[HSE06 on r2SCAN geometries] AlN (P63mc) with Pb on 2.78% of the Al sites (1.3×10²¹ cm⁻³), periodic array of neutral dopants, at the undoped r2SCAN lattice, no spin-orbit coupling (remark: not checked against measurements; the conduction band edge is ill-defined): shift on doping of the lowest level into which the conduction band edge splits (minority spin) = -1.477 eV, spectral weight of the lowest level into which the conduction band edge splits (minority spin) = 27 %, shift on doping of the second-lowest level into which the conduction band edge splits (minority spin) = 0.259 eV, spectral weight of the second-lowest level into which the conduction band edge splits (minority spin) = 71 %
[LAK on r2SCAN geometries] amorphous InGaZnO_x (In/Ga/Zn molar ratio 10/1/1), In atom (bonded to 4 O; to 5 O without the defect; 2.52 Å from the defect) at an O vacancy holding one H (charge -1; as H on metal; the missing O was bonded to 4 In; nearest metals In at 2.0 Å, In at 2.5 Å, In at 2.5 Å, Ga at 2.7 Å and In at 3.2 Å) (remark: such values missed their lab check, which had only other elements; a learned potential made the glass; it may ionize in a larger cell; metals trap two of the electrons, and in HSE06 such forms are almost never as stable as charge +1; includes a lasting rearrangement of the glass; the sign means little, as η is near 1): quadrupole coupling C_Q of ¹¹⁵In = 234 MHz
[r2SCAN molecular dynamics] (10-10) surface of AlN with one OH bonded to each surface Al and one H bonded to each surface N, recoil ejection of H from the surface, T = 0 K, cell area A = 0.93 nm², E_recoil = 6.419 eV, outward and ⊥ surface, outermost H bound to 1 surface O, single trajectory: rise of the H (at 1.61 fs) = 0.53 Å, rise of the H (at 3.69 fs) = 1.03 Å, rise of the H (at 7.36 fs) = 1.51 Å, rise of the H (at 15.4 fs) = 2.05 Å, rise of the H (at 23.04 fs) = 2.50 Å, rise of the H (at 32.24 fs) = 3.04 Å
[DFT-HSE06] monoclinic zirconium oxide (space group P2₁/c), complex of a Hf substitutional on Zr and a Ti substitutional on Zr (Hf(Zr)–Ti(Zr)), charge -1, spin 1/2, about C1 symmetry, nucleus: Ti with 7 O at 2.03 to 2.34 Å, part of the defect and with the most spin (remark: transition-metal guests' couplings missed their lab check; much of the isotropic part may be the PAW potential's error; the orbital term is left out, and may be large): isotropic ⁴⁷Ti hyperfine coupling a = 43.3 MHz
[PBEsol on HSE06 geometries] baddeleyite-type hafnium dioxide, complex of a S substitutional on O and an O vacancy (S(O)–V(O)), charge -1, spin 1/2, on the O site with 3 Hf at a mean 2.08 Å and the O site with 3 Hf at a mean 2.08 Å, about C1 symmetry, nucleus: Hf with 6 O at 2.03 to 2.30 Å and 1 S at 3.32 Å, 3.87 Å from the atom with the most spin (remark: hardly checked against measurements for such a metal; this charge is never the stable one; the orbital term is left out, and may be large; the isotropic part lacks core polarization): isotropic ¹⁷⁷Hf hyperfine coupling a = -12.3 MHz, axial ¹⁷⁷Hf hyperfine coupling b (A∥ = a + 2b) = -0.58 MHz
[DFT-r2SCAN] Rh (fcc) sigma-3 (112)[1-10] symmetric tilt grain boundary containing Zr, most compressed Rh substitutional site, solute coverage 1/0.71 nm⁻² (remark: this method missed its lab check): segregation energy from a substitutional site in bulk Rh (negative if bound) = 0.15 eV
[DFT (LDA)] zinc-blende-type ZnO alloyed with Ce, with cation-site fractions of 2.08% Ce and 2.08% compensating vacancies, cell and ions relaxed to zero stress, single Zn₄₆CeO₄₈ SQS cell (remark: not checked against measurements): lattice constant a = 4.492 Å
[B3LYP-D4/C-PCM] SiH(SiH₃)F-H + H₂O₂ reaction (aqueous Si-H oxidation, cluster model of Si), 1 M etchant, +3 explicit H2O, multi-step oxidation (remark: this method missed its lab check): Gibbs energy rise at 25 °C (between the two points that set ωB97M-V's barrier) = 96.6 kJ/mol